PET-OMat-S (machine-learned potential) run on hexagonal GdHgGa (P63/mmc), uniaxial [1-100] strain of +2% finished: volume = 23.3 Å³ per atom
mBEEF run on Sn3SeTe5 (P3m1) (remark: doubtful: it includes the strain energy of another functional's geometry) finished: formation energy = -0.08 eV atom⁻¹
DFT (PBEsol) run on tetragonal ScPTe (P4/nmm), in the unit cell of ScAsTe finished: density of states within about 0.2 eV of the Fermi energy = 0.396 states/eV per atom
PET-OMat-S (machine-learned potential) run on cubic Sr3SnS (Pm-3m) finished: longitudinal sound speed in the polycrystalline material = 3.794 km/s, vt (polycrystal) = 2.276 km/s, θD from elastic constants = 226.4 K
DFT (PBEsol) run on tetragonal Fe2CoPtNi2 (P4mm) finished: lowest zone-centre optic mode frequency (negative when imaginary) = 79.22 cm⁻¹
DFT (r2SCAN) run on Ni5GaSi (P4/mmm) finished: volume = 11.5 Å³ per atom
PET-MAD-S 1.6 (machine-learned potential) run on Pt2NiSi3 (R3m), -1% biaxial strain in the (11-20) plane finished: ΔE vs. the undeformed cell = 1.535 meV atom⁻¹, mean in-plane stress (negative in compression) = -1.628 GPa
vdW-DF-cx run on hexagonal Mn5Ni (P-62m) finished: density of states within about 0.2 eV of the Fermi energy = 1.287 states/eV per atom
DFT (r2SCAN) run on monoclinic ZrTi2PdNi3P4 (Pm), (001) in-plane biaxial strain of -1.5% finished: calculated electronic band gap = 0.00 eV
HSE06+D3(BJ) run on triclinic C22H18Cl2N2Pd (P-1), under 4 GPa finished: calculated electronic band gap = 3.58 eV
DFT (PBEsol) run on 4H-GeC, -4.5% uniaxial deformation along [0001], cell otherwise fixed (remark: without LO-TO splitting) finished: highest-frequency Γ mode without LO–TO splitting = 838 cm⁻¹
DFT (r2SCAN) run on Na2HgSnSSe3 (Cm) (remark: doubtful) finished: hole conductivity effective mass (directional harmonic mean) = 1.068 m0
TM run on tetragonal MgInSnAs (P4mm) finished: volume = 22.7 Å³ per atom
PET-OMat-S (machine-learned potential) run on Sr4Pd2Au (R3m), R3m order with 75% unlike pairs finished: formation energy = -0.56 eV atom⁻¹
GFN1-xTB (tight binding) run on rhombohedral Sn3Si4Ge7 (R3m), R3m atomic arrangement with 29% mixed pairs finished: lowest zone-centre optic mode frequency (negative when imaginary) = 24.40 cm⁻¹
HISS run on tetragonal MnGe4Te5 (I4) (remark: not the ground state) finished: largest atomic spin magnetic moment = 4.730 μ_B